(101̄1)-oriented MoNi₂ surface [P6/mmm], film thickness 10.2 Å
functional: r²SCAN
work function φ: 4.8 eV

Mg₃RhCu₂In₃ [P6̄2m]
functional: HSE06
calculated band gap Eg: 0.0 eV

Cr5MnRh6 [Cmmm]
functional: SevenNet-l3i5 (machine-learned potential)
remark: not the ground state
bulk elastic modulus: 186 GPa

Ba₂Ir₂S₃O [Pm]
functional: PBEsol
remark: doubtful: the cell and its end members may not have kept one structure
enthalpy of mixing ΔH_mix from the Cmcm end members BaIrO₂ and BaIrS₂: 65.14 meV/atom

CdZn₅S₃Se₃ [R3], neutral vacancy on the Zn sublattice (site 2 of 3), 24-atom simulation cell
functional: r²SCAN
calculated widest gap in the density of states around EF: 1.714 eV
calculated gap between the highest occupied and lowest unoccupied levels: 0.000 eV

Ti5TaAl6 [Cmmm], Zr substituting for Ti (next to 8 Al, 1 Ta and 3 Ti), 1 in 15
functional: HSE06
ΔE_sub: 0.1 eV

IrGa4Al [I4/mcm]
functional: OFR2
average DOS within approximately ±0.4 eV of the Fermi level: 0.366 states/eV per atom

MgSnSi₂O₆ [R3]
functional: r2SCAN+D3(BJ)
remark: doubtful
average electron effective mass: 1.34 m_0